Calculated properties

- NbScV4 in F-43m: PET-OMAD-S (machine-learned potential) (remark: doubtful: the cell is unstable against strain in DFT) bulk elastic modulus 133 GPa